Within r²SCAN+rVV10, the reaction O-H* + HfCp2Cl2 → O-Hf(C5H5)2Cl* + HCl (HfCp2Cl2 = dichlorobis(cyclopentadienyl)hafnium) at a full inhibitor layer of bis(dimethylamino)dimethylsilane (bound by SiMe2(NMe2)2 + H* → SiC4H12N* + C2H7N; 2.1 per nm²), less one molecule per cell, on OH-terminated amorphous SiO₂ (4.1 OH nm⁻²) (cell footprint 1.45 nm²) (remark: one patch of a glass that a learned potential made; the reference layer relaxed to a lower form; the slab has a lower form) is found to have a Bader charge of the reacting O atom at the transition state of -1.50 e, a Bader charge of the reacting H atom at the transition state of 0.60 e, a Bader charge of the reacting Hf atom at the transition state of 2.29 e and a Bader charge of the reacting Cl atom at the transition state of -0.70 e.